DFT results

Crystal & Space group & System & Method & Remark & Heat of formation [eV/atom] & experiment \\
\hline
Ba2Au6AlTl5 & Pm & - & r2SCAN+D4 & - & -0.39 & - \\
InGeP & R3m & - & RPA@r2SCAN & doubtful: it includes the strain energy of another functional's geometry & 0.07 & - \\
MnPtNi2 & P4/mmm & - & HSE & doubtful: it includes the strain energy of another functional's geometry & -0.42 & - \\
Pb$_{5}$HgSe$_{3}$Te$_{3}$ & P3m1 & - & GGA-PBEsol & - & -0.37 & - \\
V2Pt3 & I4/mmm & - & GGA-PBEsol & - & -0.57 & - \\
In$_{3}$PAsSb & Pm & - & LDA & doubtful: it includes the strain energy of another functional's geometry & -0.14 & - \\
FeMn$_{2}$Si$_{2}$ & Immm & - & HSE & doubtful: it relaxed to a cell whose proportions differ from the given one's by over 8% & -0.06 & - \\
Y$_{3}$Zn$_{2}$Ga & P-3m1 & - & r2SCAN+SOC & - & -0.51 & - \\
CdPb4Te5 & I4/mmm & - & vdW-DF3-opt1 & doubtful: it includes the strain energy of another functional's geometry & -0.35 & - \\
NiPd$_{2}$CuSn$_{4}$ & C2/m & - & AM05 & doubtful: it includes the strain energy of another functional's geometry & -0.27 & - \\
Tl2CdZnF6 & Fm-3m & - & PET-MAD-S 1.6 (machine-learned potential) & - & -2.34 & - \\
Au$_{2}$In$_{2}$C$_{3}$ & R3m & - & AM05 & - & 1.43 & - \\
Al5GaInAs7 & R3m & - & HSE & - & -0.55 & - \\
chalcopyrite CuGaS2 & I-42d & - & LDA & - & -0.70 & - \\
WTa$_{5}$Al$_{2}$ & P-4m2 & - & r²SCAN & - & -0.14 & - \\
Al$_{4}$Ti$_{3}$C$_{6}$ & R-3m & - & GGA-PBEsol & - & -0.40 & - \\
In$_{7}$P$_{4}$As$_{3}$ & R3m & R3m order with 14% unlike pairs & MS0 & - & -0.25 & - \\
Sc$_{8}$Si$_{4}$TeSe$_{3}$ & R-3m & - & GGA-PBEsol & - & -1.15 & - \\
Ti3RhCo4Ir4 & P2/m & - & PET-OMat-S (machine-learned potential) & - & -0.52 & - \\
Ag2HgSiS2Se2 & Fmm2 & - & GGA-PBEsol & - & -0.29 & - \\
Cu$_{6}$TaVTe$_{8}$ & P-4m2 & - & GGA-PBEsol & - & -0.22 & - \\
CdHfN$_{2}$ & I4$_{1}$/amd & - & r²SCAN & - & -0.97 & - \\
TiIrSi & Pnma & - & MS1 & - & -0.97 & - \\
RhTeBr & P3m1 & - & BEEF-vdW & - & -0.51 & - \\
SrCuS2 & P4/mmm & - & SevenNet-0 (machine-learned potential) & - & -1.03 & - \\
Hf2CuCo3 & P63/mmc & - & GGA-PBEsol & - & -0.32 & - \\
In$_{4}$S$_{3}$Se$_{2}$Te & Cm & - & HSE06+D3(BJ) & doubtful: it includes the strain energy of another functional's geometry & -0.60 & - \\
YPd$_{5}$Al$_{4}$ & P4/mmm & - & GGA-PBEsol & - & -0.88 & - \\
HfFeSb & P6$_{3}$mc & - & GGA-PBEsol & - & -0.40 & - \\
tungsten(IV) sulfide & R-3m & - & rev-vdW-DF2 & - & -0.73 & WS2 (hexagonal, P63/mmc): formation enthalpy -259.4 kJ/mol (298 K) \\
Cs$_{2}$Ag$_{2}$ZrSe$_{4}$ & C2 & - & GGA-PBEsol & - & -0.87 & - \\
MgHfYAg & P4mm & - & PET-MAD-S 1.6 (machine-learned potential) & - & -0.04 & - \\